We ran r2SCAN + Landauer transport on Co at the symmetric (10-11)[1-210] tilt GB in Ru (hcp) (replacing Ru, 7.6 solute atoms per nm²) (remark: this method missed its lab check on pure metals' clean boundaries; the functionals differ widely on the added resistance; what a magnetic solute adds depends strongly on the functional; the functionals differ on the solute's moment; may not be converged) and found that its spin-up RA product is 0.753 fΩ m² and its spin-down areal resistance is 0.711 fΩ m².
We ran PBEsol + Landauer transport on Mn at the Σ5 (310)[001] symmetric tilt grain boundary of Cu (fcc) (replacing Cu, 4.95 solute atoms per nm²) (remark: the same calculation in r2SCAN missed its lab check on pure metals' clean boundaries; the functionals differ widely on the added resistance; what a magnetic solute adds depends strongly on the functional; may not be converged) and found that its spin-up RA product is 0.341 fΩ m² and its spin-down areal resistance is 0.667 fΩ m².
We ran r2SCAN + Landauer transport on Co at the Σ5 (210)[001] symmetric tilt grain boundary in fcc Rh (substituting for Rh, 3.1 solute atoms per nm²) (remark: this method missed its lab check on pure metals' clean boundaries; what a magnetic solute adds depends strongly on the functional; may not be converged) and found that its spin-up RA product is 0.859 fΩ m² and its spin-down areal resistance is 0.879 fΩ m².